Simulation summary

formula & case & functional & remark & result \\
\hline
monoclinic HfO$_{2}$(001) after fluorination, with 7.6 F atoms/nm² in bridge sites & C atom (bonded to 3 H and N; one of 4 alike) of intact adsorbed SiMe2(NMe2)2, adsorbed at an areal density of 0.95/nm² & PBEsol ΔSCF on r2SCAN+rVV10 geometries & not checked against measurements; one of several forms of this termination; the surface is metastable, as it has a lower form & carbon 1s core-level shift (CLS) vs. the C atom with 3 H and one N as nearest neighbours in the free SiMe2(NMe2)2 molecule 0.23 eV \\
hydroxylated α-Al2O3(1-102), with 4.1 terminal OH and 4.1 bridging OH per nm² & C atom (bonded to 3 H and C; 1.6 Å above the adsorbate-free surface's top heavy atom) of intact adsorbed acetylacetone (enol), coverage 0.82 per nm² & PBEsol ΔSCF on r2SCAN+rVV10 geometries & not checked against measurements; at best metastable, as a reacted form is lower & C 1s binding energy shift relative to C bonded to 3 H and C in gas-phase Hacac (1.49 Å from its heavy neighbor) -1.14 eV \\
low-cristobalite SiO$_{2}$ (101) facet terminated by single silanols at 4.9/nm² & C atom (in C6H18SbSi2Sn; bonded to 3 H and Si; one of 6 alike) of the adsorbed product of the step O-SnCl* + Sb(SiMe3)3 → O-Sn(Sb(SiMe3)2)* + SiMe3Cl (earlier: SnCl2 binds at O-H and loses Cl as HCl), adsorbed at an areal density of 0.61/nm² & HSE06 ΔSCF on r2SCAN+rVV10 geometries & not checked against measurements; the product may have lower forms; less sure, as electrons probably drifted into a level that the hole pulls down & core-level C 1s binding-energy shift (relative to C bonded to 3 H and Si in gaseous Sb(SiMe3)3) -0.17 eV \\